Simulation summary

| Compound | Space group | System | Theory | Remark | Result |
|---|---|---|---|---|---|
| the reaction HfCl4(g) + 2 SiH4(g) → HfSi2(s) + 2 H2(g) + 4 HCl(g) | - | - | rev-vdW-DF2 | this method missed its lab check, putting depositions too far uphill | reaction energy (electronic) 3.43 eV; reaction free energy at 200 °C with each gas at 1 bar 1.75 eV; reaction free energy at 300 °C with each gas at 1 bar 1.42 eV; reaction free energy at 400 °C with each gas at 1 bar 1.08 eV |
| glassy Y2Si2O7 | - | reaction Si-O + HF → Si-F + H-O of one molecule with one Si-O bond, representative scissile bond of 1.64 Å, attacked Si center 4-fold coordinated by O, departing O 2-fold by Si with a bond angle of 134° | transition-state theory on r²SCAN+rVV10 | not checked against measurements; a learned potential made the glass; other bonds change too; the search is unsure in glasses with a metal; includes the molecule's move from another atom, where it may react more easily; rough, as the saddle's unstable mode wasn't resolved; leaves out any barrier to the bond's final parting; no tunnelling or back reaction | log10 of the first-order rate constant in s⁻¹ at 400 °C for a molecule adjacent to the bond 11.9; log10 of the first-order rate constant in s⁻¹ at 900 °C for a molecule adjacent to the bond 12.5 |
| m-HfO2 | - | (Al_Hf + W_Hf) complex, energetically preferred configuration in each charge state | HSE | its two charges lie on unlike sites or axes; not checked against measurements | transition level ε(0/-1) measured from the VBM 3.86 eV; pressure coefficient of the (0/-1) charge transition level with respect to the valence band edge 14 meV/GPa; shift per unit pressure of the (0/-1) trap depth measured from the conduction band edge, EC − ET -14 meV/GPa |
| amorphous SiO2 surface with 4.1 OH groups per nm² | - | band of the Si-O stretch of OH bonded to Si (mixed with the bend of OH bonded to Si; motion of the slab's own bonds; the lower in wavenumber of 2 such; one mode per cell) at the reacting site after the step O-H* + O-Ru(EtCp)* → (O)2Ru* + EtCpH (earlier: Ru(EtCp)(dmpd) binds at O-H and loses dmpd as Hdmpd; dmpd = 2,4-dimethylpentadienyl), cell area 1.5 nm² | rev-vdW-DF2 | one small patch, and a learned potential made the glass; the product may have lower forms | mean internuclear distance r of the bonds taking part in the stretch 1.682 Å |
| reaction Ir(C2H4)2(acac)* + O* → Ir(C2H4)2* + CH3C(O)2CHC(CH3)O* on Ir(211) precovered with 7.7 O per nm² | - | 1.82 nm² cell, acac: acetylacetonate | RPBE//rev-vdW-DF2 | the barrier may be too high, as the path starts above the reactants' lowest state; the path may rise further; only an estimate, as no saddle converged | transition-state energy relative to the separately adsorbed reactants 3.85 eV |
| Mo(PF3)6 adsorbate on tetragonal MoSi2(112) (Si termination) precovered with PF3 at 1.8 nm⁻² | - | surface cell area 1.65 nm² | rev-vdW-DF2 | the layer rearranges into a lower form than its reference | Bader net charge Q_ads -0.11 e; ΔΦ_ads -0.02 eV; highest harmonic vibrational frequency of the adsorbate 908 1/cm |
| an O vacancy holding one H in amorphous SnO2 | - | mean over 8 sites with 3 Sn around the site | HSE | a learned potential made the glass; not checked against measurements; leaves out levels buried in the valence band; some of its traps are shallow in r2SCAN, and may ionise in a larger cell | filled Kohn-Sham defect level relative to the conduction band minimum, charge -1 -0.65 eV |
| aqueous cleavage of the Si-O bond of Si(C(CH3)3)(OH)2-OSiH3 (a cluster model of a low-k film or a silane's monolayer) by water (helped by H3PO4) | - | 3 extra explicit H2O, [etchant] = 1 M, associative pathway | r²SCAN-D4/SMD//B3LYP-D4 | this method missed its lab check; in ωB97M-V/SMD it lies below a neighboring minimum, so is no barrier from that side | Gibbs free energy of the first transition state (Si-O bond formation and 2 H transfers) relative to the separated reactants at 25 °C 100.0 kJ mol⁻¹ |
| gas-phase abstraction Co(Me-amd)2 + CH3 → Co(CH3NC(CH2)NCH3)(Me-amd) + CH4 | - | Me-amd: N,N'-dimethylacetamidinate | transition-state theory with Eckart tunneling on ωB97M-V//ωB97X-D3(BJ) | not checked against measurements | log₁₀ of the rate coefficient in cm³ molecule⁻¹ s⁻¹ at 100 °C in the high-pressure limit -18.4; log₁₀ of the rate coefficient in cm³ molecule⁻¹ s⁻¹ at 200 °C in the high-pressure limit -17.4; log₁₀ of the rate coefficient in cm³ molecule⁻¹ s⁻¹ at 300 °C in the high-pressure limit -16.6; log₁₀ of the rate coefficient in cm³ molecule⁻¹ s⁻¹ at 400 °C in the high-pressure limit -16.0 |
| GaP | - | Ru_Ga, charge -1, spin 1, about C3v symmetry, nucleus: P with 4 Ga at 2.36 to 2.38 Å, 5.98 Å from the atom with the most spin, mean of 3 alike | HSE | the ground state is unsure | atomic spin population (Voronoi partitioning) 0.007 electrons; s-projected spin magnetization within the atom's PAW sphere 0.001 electrons; site-projected net spin of p character (PAW sphere) 0.003 electrons |
| amorphous InGa3Zn2O8 with an amorphous Al2O3 overlayer | - | added Sn atom (bonded to 5 O at 1.95 to 2.18 Å; 0.1 Å into the amorphous Al2O3 from the interface) at Sn on Ga's site with added H (charge +2; 0.6 Å into the amorphous InGa3Zn2O8 from the interface) in a stack | PBEsol ΔSCF on HSE06 geometries | atoms' shifts narrowly missed their lab check; one small model of the interface; includes a wider rearrangement of the stack; an unsure alignment | core-level Sn 3d5/2 binding energy (on a scale that puts the mean O 1s line of the amorphous Al2O3 at 531 eV, calibrated to one measured line of each element) 487.13 eV |
| Fe at the Σ5 (210)/[001] symmetric tilt GB in body-centred cubic Mo | - | solute on the Mo site 0.5 Å away from the interface plane, boundary area of 0.89 nm² per solute atom | r²SCAN | this method missed its lab check | impurity segregation energy with respect to the substitutional position in bulk Mo (negative = attractive) -0.60 eV |
| NH2/NH-terminated β-Si3N4(0001) with 6.0 NH2 nm⁻² and 6.0 NH nm⁻² | - | C atom (in a molecule with no bond to the surface; bonded to 3 H and C; one of 3 alike) of intact adsorbed (2,4-dimethylpentadienyl)(ethylcyclopentadienyl)ruthenium, surface coverage 0.67 nm⁻² | r²SCAN ΔSCF on r²SCAN+rVV10 geometries | not checked against measurements | core-level C 1s binding-energy shift (relative to C bonded to 3 H and C in gaseous Ru(EtCp)(dmpd), C-C 1.50 Å) -0.48 eV; initial-state part of the C 1s shift (relative to C bonded to 3 H and C in gaseous Ru(EtCp)(dmpd), C-C 1.50 Å) 0.18 eV; final-state (screening) part of the C 1s shift (relative to C bonded to 3 H and C in gaseous Ru(EtCp)(dmpd), C-C 1.50 Å) -0.66 eV |
| CdTe | - | Hf_Cd | r²SCAN+rVV10 with HSE06 band edges + a polaron self-interaction correction | - | no-phonon line energy for hole trapping by the defect in charge state +1 1.19 eV; Franck–Condon shift for hole capture at charge +1 0.17 eV; mean phonon energy ħω for hole capture at q = +1 16 meV; lower-bound Huang-Rhys factor for capture of a hole by the defect with charge +1 10.6; classical NMP hole-capture barrier (initial charge state +1) 1.50 eV; luminescence band width at room temperature for capture of a hole by the defect with charge +1 0.23 eV |
| cubic PtAl2 | Fm-3m, cubic | vacancy-assisted bismuth migration, substitutional on the Al site, paired with V_Al | PBEsol on r²SCAN geometries | the same calculation in r2SCAN missed its lab check | activation energy of diffusion at a fixed vacancy concentration 0.46 eV |
| rutile TiO2 supercell of 16 formula units containing 1 titanium vacancy and 4 V substituting for Ti | - | minimum-energy configuration among those tried, relaxed to σ = 0, SG C2, ideal rutile axes a ≤ b, one domain, 0 K, constant strain | r²SCAN+rVV10 with PBEsol's Born charges and ε∞ | this method missed its lab check; functionals disagree on how polar it is; the cell is polar, so this may be a frozen ferroelectric's response; undoped rutile TiO2 comes out much too soft | orientationally averaged static dielectric constant 175; static dielectric constant ε0 in the a direction 189; static permittivity in the b direction 189; static εr along c 147 |
| reaction H2* → 2 H* on Al-terminated RuAl(100) precovered with 20.5 H per nm² | - | surface cell area 1.07 nm² | harmonic transition-state theory on rev-vdW-DF2 | this method missed its lab check on clean surfaces' barriers | decadic logarithm of the forward rate coefficient in s⁻¹ at 200 °C -0.1; decadic logarithm of the forward rate coefficient in s⁻¹ at 300 °C 2.1; decadic logarithm of the forward rate coefficient in s⁻¹ at 400 °C 3.6; log10(k_rev/s⁻¹) at 300 °C, per site at unit coverages 4.5; log10 of the reactive sticking probability at 300 °C, assuming no blocking by the layer -9.4 |
| cubic TaN | Fm-3m, cubic | - | r²SCAN | - | Fermi-level density of states D(EF) of the bulk crystal 0.388 states/(eV atom) |
| Rh(hfac)(CO)2 adsorbed on Rh(211) precovered with 1.1 hfac per nm² | - | 1.78 nm² cell, hfac: hexafluoroacetylacetonate | rev-vdW-DF2 | - | nearest-neighbor distance from adsorbate Rh to surface Rh 2.75 Å; closest C(ads)–Rh(surf) contact 1.95 Å; closest O(ads)–Rh(surf) contact 2.21 Å; internal Rh-C bond length of the adsorbate 2.02 Å; largest C-O bond length inside the adsorbate 1.38 Å; largest Rh-O bond length inside the adsorbate 2.31 Å |
| GaN | - | (Sn_Ga + H_i) complex, spin state with total moment 1 μB for defect charge +1 and 0 μB for defect charge 0, metastable form of the defect at charge 0 | HSE | one charge is never the lowest (negative U) | transition level ε(+1/0) measured from the VBM 2.10 eV; transition level ε(+1/0) measured down from the CBM 1.12 eV |
| hydroxylated wz-ZnO(10-10) surface bearing 3.0 terminal and 3.0 bridging OH plus 3.0 H2O per nm² | - | reaction O-H* + BCl3 → O-BCl2* + HCl (first ligand exchange), 1.34 nm² surface cell | HSE06-D3(BJ)//r²SCAN+rVV10 | r2SCAN+rVV10 missed its lab check on barriers; other bonds change too; the path ends above the lowest product, and the step's own rise may be far lower; the products lie above the transition state; the saddle covers only part of the step | overall activation energy, largest rise from any state to a later one, with desorption included 1.17 eV |
| the reaction HCHO* → HCO* + H* on Ru(0001) precovered with 1.9 (Cp) per nm² | - | 1.59 nm² cell | RPBE//rev-vdW-DF2 | any barrier to entering the layer is left out; a reactant or product has no intact minimum | transition-state energy referenced to the vapor-phase reactant -0.37 eV |
| 4H-SiC | P63mc, hexagonal | phosphorus replacing silicon paired with vanadium replacing silicon, 4H polytype, charge +1, spin 1/2, on the quasi-cubic site of Si and the quasi-cubic site of Si, about C1 symmetry, nucleus: Si with 4 C at 1.88 to 1.89 Å, 3.06 Å from the atom with the most spin | HSE | - | atomic spin population (Voronoi partitioning) 0.009 electrons; s-projected spin magnetization within the atom's PAW sphere 0.003 electrons; site-projected net spin of p character (PAW sphere) 0.005 electrons |
| bare (110) facet of InP | - | band of the symmetric Hf-Cl stretch of Cl bonded to Hf and In (mixed with the Hf-P stretch of P bonded to Hf and three In; one mode per cell) at the reacting site after the step HfCl4 → HfCl3* + Cl*, cell area 1.5 nm² | r²SCAN+rVV10 | the product may have lower forms | mean internuclear distance r of the bonds taking part in the stretch 2.337 Å |
| GaAs | - | Tc substituting for Ga, μ_tot(q = +1) = 1 μB, μ_tot(q = 0) = 0 μB | DD-r²SCAN + one-dimensional multiphonon theory with HSE06 coupling | other routes probably dominate; such values missed their lab check badly, and real capture can be far faster | σp(T = 300 K) for direct multiphonon capture of a hole at a defect of charge 0 4.2e-18 cm² |
| AlH(CH3)2* dissociation to Al(CH3)2* and H* on the Al/Ni-terminated NiAl(110) surface at a preadsorbed CH3 coverage of 5.3 nm⁻² | - | surface cell area 0.94 nm² | harmonic transition-state theory on optB88-vdW//rev-vdW-DF2 | the same calculation in rev-vdW-DF2 missed its lab check on clean surfaces' barriers | decadic logarithm of the forward rate coefficient in s⁻¹ at 200 °C 10.7; decadic logarithm of the forward rate coefficient in s⁻¹ at 300 °C 11.1; decadic logarithm of the forward rate coefficient in s⁻¹ at 400 °C 11.5; log10(k_rev/s⁻¹) at 300 °C, per site at unit coverages 10.4; log10 of the reactive sticking probability at 300 °C, assuming no blocking by the layer 0.0 |
| reaction MoH2Cp2* + H* → MoH2(Cp)* + CpH* on Mo/N-terminated β-Mo2N(001) | - | - | harmonic transition-state theory on rev-vdW-DF2 | this method missed its lab check on barriers; an adsorbate's ring lies on the surface, and has nearly left its metal; the saddle is only one stage's, and another may be higher; DFT didn't follow the whole path | base-10 logarithm of the per-site forward rate constant in s⁻¹ at 200 °C and unit coverages -3.2; base-10 logarithm of the per-site forward rate constant in s⁻¹ at 300 °C and unit coverages -0.3; base-10 logarithm of the per-site forward rate constant in s⁻¹ at 400 °C and unit coverages 1.7 |
| Si | - | Ru_i, defect conc. 1E20/cm³, zero charge, 2 unpaired e⁻, temp. 300 K, relaxation-time approx. | r²SCAN + T-matrix and Boltzmann transport | this method missed its lab check; leaves out scattering by the defect's spin or reorientation | 50% accumulation frequency of the lattice thermal conductivity 1.5 THz; phonon mean free path at 50% cumulative thermal conductivity 910 nm |
| short-circuited MIM structure (insulator: wurtzite Al0.86Sc0.14N(0001), electrodes: MoSi2(110)) | - | 8 cation planes thick, ordered alloy with zigzag chains of the rarer cation, tetragonal MoSi2 strained to fit the film, abrupt single-domain model, at the interface that the polarization points away from | r²SCAN+rVV10 | not checked against measurements; the electrode is strained by up to 7.5%; an electrode reconstructed | d_int (last cation plane of the film to first plane of the electrode) 2.60 Å; first-layer buckling of the electrode 0.60 Å; area-normalized Bader charge of the adjacent half-electrode 5.02 e/nm²; average atoms-in-molecules (AIM) charge q(N) of the film's outermost nitrogen -2.22 e; Δz_max of the film's N beyond its outermost cations 0.74 Å |
| loss of SiH3 from adsorbed Si3H8, giving SiH3SiH2* and SiH3*, on Si-terminated CoSi2(111) already carrying 3.6 CO per nm² | - | surface cell area 1.12 nm² | harmonic transition-state theory on rev-vdW-DF2 | this method missed its lab check on clean surfaces' barriers; an adsorbed state may be short-lived | log10(k_rev/s⁻¹) at 300 °C, per site at unit coverages -2.8 |
| SiH(GeH3)(OH)-GeH3 cluster model of SiGe at the second transition state of Si–Ge cleavage by HF(aq) with H3O⁺(aq) | - | 3 further explicit waters, etchant at 1 mol/L, its parts already together, associative path; at this point: Si-Ge breaks and 2 H transfers | ωB97M-V/SMD//B3LYP-D4 | - | WBI(Si–Ge_leaving) 0.30; intrinsic atomic orbital (IAO) charge on the Si center 1.20 e; partial charge on the leaving germanium from intrinsic atomic orbital analysis -0.31 e |
| baddeleyite (ZrO2) | - | Au_Zr, spin-1/2 center with charge +2 and roughly C1 symmetry | HSE | - | summed spin population Σρ(Au) 0.00 electrons; summed spin population Σρ(O) 1.04 electrons; summed spin population Σρ(Zr) -0.04 electrons |